formula & space group & system & functional & result \\
\hline
Sn₂ZrS₄Se₂ & P3m1 & - & r2SCAN+D3(BJ) & mh* (harmonic average over directions) 0.349 m0 \\
TiWCrC3 & P3m1 & on the lattice of TiWTaC3 & WC & calculated band-gap energy 0.00 eV \\
Mg₂InNbO₆ & R3 & - & r2SCAN-L & CBM effective mass 1.29 m0 \\
In3GaSe4 & R3m & +0.8% uniaxial strain along [11-20] & rVV10 & V/N 29.5 Å3/atom \\